## interstitial H in amorphous In-Ti oxide (In:Ti = 5:1), 155-atom sample no. 1
HSE06 (relaxed in HSE06) results
remark: a learned potential made the glass; not checked against measurements; the RPA puts such levels lower in energy
thermodynamic transition level (+1/-1) below E$_C$ (most favorable site per charge state, only hydride configurations at q = -1): -0.83 eV
trap depth below E$_C$ of the (+1/-1) level, with the energetically preferred site taken for each charge: -0.40 eV

## an O vacancy in amorphous In-Ga oxide (In:Ga = 1:1), 180-atom sample no. 7
HISS results
remark: a learned potential made the glass; not checked against measurements
trap depth below E$_C$ of the (+2/0) level, with the energetically preferred site taken for each charge: 0.00 eV

## H interstitial in an amorphous In-Y mixed oxide (In:Y = 5:1 by moles of metal), averaged over sites
HSE06 results
remark: a learned potential made the glass; not checked against measurements; the RPA puts such levels lower in energy
(+1/-1) CTL below the CBM (hydridic H only at charge -1): -0.92 eV

## amorphous indium gallium zinc oxide (In:Ga:Zn = 2:1:2 in atomic ratio) with interstitial oxygen, at a site where it rests at charge 0 as a peroxide ion, with O bonded to Zn at 2.10 Å, In at 2.20 Å, In at 2.23 Å, and O bonded to In at 2.30 Å, In at 2.41 Å, In at 2.44 Å
DD-PBE0 results
remark: a learned potential made the glass; not checked against measurements, and a related check on crystals missed; a single hole may be bound too weakly; one site in one model
E$_{CBM}$ - E(0/-): 0.66 eV
E$_{CBM}$ - E(-/2-): 1.89 eV
E(0/-) - E$_{VBM}$: 2.57 eV
E(-/2-) - E$_{VBM}$: 1.34 eV

## nitrogen incorporated in place of oxygen in an amorphous oxide of In, Ga and Zn in the atomic ratio 2:3:1, 3-fold O site, pre-defect distances 1.81/1.87 Å to Ga and 2.25 Å to In
DD-PBE0 results
remark: a learned potential made the glass; not checked against measurements, and a related check on crystals missed; one site in one model
E$_{CBM}$ - E(+/-): 1.46 eV

## N_O defect in a-Ga-Zn-O (Ga/Zn = 1/1), on a host O site, original nearest neighbours Ga (1.85 Å), Ga (1.89 Å), Zn (2.12 Å) and Zn (2.25 Å)
HSE06 results
remark: a learned potential made the glass; not checked against measurements, and a related check on crystals missed; a single hole may be bound too weakly; one site in one model
E$_{CBM}$ - E(+/0): 1.82 eV
E$_{CBM}$ - E(0/-): 1.31 eV
E(+/0) - E$_{VBM}$: 1.00 eV
E(0/-) - E$_{VBM}$: 1.52 eV

## interstitial H in amorphous In-W oxide (In:W = 5:1), 165-atom sample no. 5
HISS results
remark: a learned potential made the glass; not checked against measurements
thermodynamic transition level (+1/-1) below E$_C$ (most favorable site per charge state, only hydride configurations at q = -1): -0.27 eV
trap depth below E$_C$ of the (+1/-1) level, with the energetically preferred site taken for each charge: 0.08 eV

## fluorine incorporated in place of oxygen in an amorphous InGaZnO$_4$ network quenched at 270 kelvin per picosecond, fourfold O site in the pristine host, with Ga at 1.88 Å, In at 2.08 and 2.36 Å, and Zn at 2.28 Å
DD-PBE0 results
remark: a learned potential made the glass; not checked against measurements; one site in one model; one of its charges may have a lower form; includes a lasting rearrangement of the glass
E$_{CBM}$ - E(+/-): -0.11 eV

## self-trapped holes (a peroxide at charge +2) in amorphous In-Zn oxide (In:Zn = 5:1), within a few Å of an O site at E$_V$, original In–O bond distances 2.16/2.16/2.25/2.49 Å
r2SCAN results
remark: a learned potential made the glass; not checked against measurements, and a related check on crystals missed; one site in one model
E$_{CBM}$ - E(2+/0): 1.00 eV
E(2+/0) - E$_{VBM}$: 0.03 eV

## interstitial H in amorphous In-Si oxide (In:Si = 14:1), 152-atom sample no. 6
DD-PBE0 results
remark: a learned potential made the glass; not checked against measurements
thermodynamic transition level (+1/-1) below E$_C$ (most favorable site per charge state, only hydride configurations at q = -1): -1.20 eV
trap depth below E$_C$ of the (+1/-1) level, with the energetically preferred site taken for each charge: -0.77 eV

## interstitial H in amorphous Ga-Sn oxide (Ga:Sn = 1:1), mean over sites
DD-PBE0 results
remark: a learned potential made the glass; not checked against measurements; some of its traps are shallow in r2SCAN, and may ionise in a larger cell
E$_{CBM}$ - E(+/-): -0.06 eV
CTL (+1/-1) depth from the CBM, including any downhill hop at each charge: -0.04 eV

## fluorine incorporated in place of oxygen in an amorphous oxide of In, Ga and Zn in the atomic ratio 1:4:1, O site originally coordinated by three Ga at 1.82, 2.03 and 2.18 Å and one In at 2.34 Å
HSE06 results
remark: a learned potential made the glass; not checked against measurements; one site in one model
E$_{CBM}$ - E(+/-): -0.22 eV

## H interstitial in an amorphous In-Mg mixed oxide (In:Mg = 5:1 by moles of metal), averaged over sites
HSE06 (relaxed in HSE06) results
remark: a learned potential made the glass; not checked against measurements; the RPA puts such levels lower in energy; some of its traps are shallow in r2SCAN, and may ionise in a larger cell
E$_{CBM}$ - E(+/-): -1.00 eV
CTL (+1/-1) depth from the CBM, including any downhill hop at each charge: -1.00 eV

## F on O's site in amorphous Ga-Zn oxide (Ga:Zn = 1:5), at an O site originally bonded to Ga at 1.87 Å, Zn at 2.02 Å, Zn at 2.03 Å, Zn at 2.12 Å
HSE06 results
remark: a learned potential made the glass; not checked against measurements; one site in one model; one of its charges may have a lower form; the ion has left its site, so it's more like an interstitial near a neutral vacancy; includes a lasting rearrangement of the glass
E$_{CBM}$ - E(+/-): -0.64 eV